compound  space group  method  result
Am2MnCuO6  No. 14  r²SCAN+U  atomic volume 11.5 Å^3/atom
MnCoTlCl6  No. 1  HSE06  largest absolute integrated magnetization in any Mn atomic sphere 3.80 μB; largest absolute integrated magnetization in any Co atomic sphere 2.67 μB
GaAg4La5  No. 123  r²SCAN  atomic volume 27.6 Å^3/atom
CrFeCo6  P-6m2  r²SCAN  enthalpy of formation 0.12 eV/atom
MoMn2NaF8  No. 65  r²SCAN+U shifted to the HSE06 gap  refractive index for 589 nm light polarised parallel to the a-axis 1.51; refractive index for 589 nm light polarised parallel to the b-axis 1.53; refractive index n in the crystallographic c direction at λ = 589 nm 1.54
Rh8La3Sr  No. 160  r²SCAN  Vzz(Sr) -0.22 ×10²¹ V/m²; η of the EFG at Sr 0.00; magnitude of e²qQ/h at the Sr site 1.62 MHz; highest Sr NQR frequency 0.270 MHz
Pa2MnSeS4  No. 12  r²SCAN  atomic volume 21.1 Å^3/atom
Rb5RuO4  P4/nmm  r²SCAN+rVV10  minimum Ru–O interatomic distance 1.90 Å; minimum Rb–O interatomic distance 2.72 Å